Task: estimate the PBEsol ΔSCF on r2SCAN geometries result for a pair made of Mg substituting for Zn and H in an interstitial position (Mg_{Zn}–H_{i}) in InGaZnO4 (IGZO) (P2/m, monoclinic) (Ga and Zn ordered in rows, charge +1, atom: Zn with 5 O at 1.93 to 2.26 Å, 2.2 Å from the defect) (remark: such values missed their lab check, which had only other elements).
Answer: core-level Zn 2p binding-energy shift (relative to the perfect crystal) 0.66 eV